Simulation summary

PBEsol run on wurtzite magnesium oxide(112̄0) surface, 8.3 Å film finished: CBM depth below vacuum = 2.58 eV; vs experiment: MgO (Fm-3m): electron affinity 1 eV
r²SCAN run on ZrTiP₂Cl₂, Ga substituting for Ti in a sheet, 1 in 6 (remark: doubtful) finished: CBM depth below vacuum = 6.02 eV
HSE06 run on SnO, sheet finished: CBM depth below vacuum = 2.57 eV
PBEsol run on layered hexagonal aluminum nitride(101̄0) surface in P6₃/mmc, 11.4 Å film finished: CBM depth below vacuum = 2.84 eV; vs experiment: AlN (phase not stated): electron affinity 1.9 eV (clean surface, approximate)